First-principles data

We ran r²SCAN on the (131) surface plane of Ag2 S3 (Fdd2, No. 43) and found that its surface energy σ is 0.2 J/m2.
We ran r2SCAN+rVV10 on the (001) surface plane of Cd2 K1 Sb2 (I4/mmm, No. 139) and found that its surface energy σ is 0.3 J/m2.
When the (111) surface plane of Sc5 Sn4 (Pnma, No. 62) is calculated with r²SCAN, the surface energy σ is 1.1 J/m2.
When the (013) surface plane of O3 Sn2 Sr1 (Pnma, No. 62) is calculated with r²SCAN, the surface energy σ is 0.4 J/m2.
We ran r2SCAN+U on the (22-1) surface plane of LiCrSi2O6 pyroxene (C2/c, No. 15) and found that its surface energy σ is 1.4 J/m2.
When the (301) surface plane of Ba1 Cd11 (I41/amd, No. 141) is calculated with r²SCAN, the surface energy σ is 0.8 J/m2.
We ran RPBE on the (116) surface of TiRu4Al3 (I4/mmm) and found that its surface energy σ is 2.3 J/m2.
When the (107) surface plane of Ni2 Pt3 (I4/mmm, No. 139) is calculated with r²SCAN, the surface energy σ is 2.0 J/m2.
When the (01-15) surface plane of Ge1 S3 Y4 (R-3m, No. 166) is calculated with r2SCAN+rVV10, the surface energy σ is 1.1 J/m2.
We ran r²SCAN on the (131) surface plane of Cu2 Li4 Sr1 (Cmmm, No. 65) and found that its surface energy σ is 0.6 J/m2.
We ran r²SCAN on the (0001) surface plane of Al2 Co2 Si1 (P-3m1, No. 164) (no spin) and found that its surface energy σ is 2.0 J/m2.
We ran r2SCAN+rVV10 on the (210) surface plane of Mg1 Ru1 Sb1 (F-43m, No. 216) and found that its surface energy σ is 0.9 J/m2.
We ran r²SCAN on the (111) surface plane of As1 Cu1 O4 Pb1 (P-1, No. 2) and found that its surface energy σ is 0.3 J/m2.
We ran r²SCAN on the (001) surface plane of Gd2 O4 Ra1 (Pnma, No. 62) (no spin) and found that its surface energy σ is 0.8 J/m2.
When the (100) surface plane of Hf1 Na1 Nb1 O6 Sr1 (F-43m, No. 216) is calculated with r²SCAN, the surface energy σ is 1.2 J/m2.
We ran r²SCAN on the (10-11) surface of Sr3Ga2O6 (R-3m) (remark: may be polar) and found that its surface energy σ is 1.2 J/m2.
When the (110) surface plane of Ni3 Ta2 (I4/mmm, No. 139) is calculated with r²SCAN, the surface energy σ is 2.2 J/m2.
When the (12-1) surface plane of Ba1 Ca1 F7 Fe1 (P21/c, No. 14) is calculated with r2SCAN+U (remark: perhaps lowered by a distortion), the surface energy σ is 0.4 J/m2.
We ran r²SCAN on the (10-11) surface plane of S1 Sb3 Zr5 (P63/mcm, No. 193) and found that its surface energy σ is 1.1 J/m2.
When the (210) surface of Sr2InGe3 (Pnma) is calculated with r²SCAN, the surface energy σ is 0.7 J/m2.
We ran r2SCAN+rVV10 on the (001) surface plane of Ba3 Bi4 In4 (Immm, No. 71) and found that its surface energy σ is 0.5 J/m2.
We ran r²SCAN on the (010) surface of Y3Ir3Al (Cmcm) and found that its surface energy σ is 1.4 J/m2.
We ran r²SCAN on the (011) surface plane of Ir1 Mn1 Y1 (Imma, No. 74) and found that its surface energy σ is 1.8 J/m2.
When the (210) surface plane of ytterbium dodecaboride (Fm-3m, No. 225) is calculated with r2SCAN+rVV10, the surface energy σ is 3.0 J/m2.